DFT (r2SCAN) run on Y2Ni2In (Cmmm) finished: elastic modulus c11 = 118 GPa, elastic modulus c12 = 67.7 GPa, elastic modulus c13 = 73.8 GPa, elastic modulus c22 = 136 GPa, elastic modulus c23 = 54.2 GPa, elastic modulus c33 = 113 GPa
DFT (r2SCAN) run on beta-V3S finished: closest V–S contact distance = 2.35 Å
DFT (r2SCAN) run on NiPt4Cu4 intermetallic (I4/mmm) finished: worst-axis resistivity scaling figure of merit ρ_0 × λ = 12.5 ×10⁻¹⁶ Ω m²
r2SCAN+U run on rubidium platinum neptunium oxide Rb2PtNp3O12 (R-3m) finished: E_hull = 39 meV atom⁻¹, theoretical density = 6.75 g/cc